Simulation summary

one Xe atom on free-standing monolayer h-BN with a ten-atom pore (two fused rings) whose 8 edge atoms are each terminated by one H, saddle-point configuration for permeation, upper denotes one of the optimized defect's two different faces / r²SCAN+rVV10 / widening of the opening (mean in-plane move of the nearest atoms away from the guest): 0.15 Å
single CO molecule on suspended graphene with one H-terminated nanopore (one six-atom ring missing, one H on each of 6 rim atoms), activated complex for permeation / r²SCAN+rVV10 / widening of the opening (mean in-plane move of the nearest atoms away from the guest): 0.10 Å
N<sub>2</sub> (one molecule) on free-standing 1H-MoS<sub>2</sub> monolayer with a V_MoS6 defect, activated complex for permeation / r²SCAN+rVV10 (remark: the gas bonds to the opening on its way, and may stay there; the molecule can also react with the sheet) / widening of the opening (mean in-plane move of the nearest atoms away from the guest): -0.04 Å / largest displacement of an atom of the sheet: 0.14 Å / deformation energy of the sheet: 0.10 eV / net spin moment: 6 μB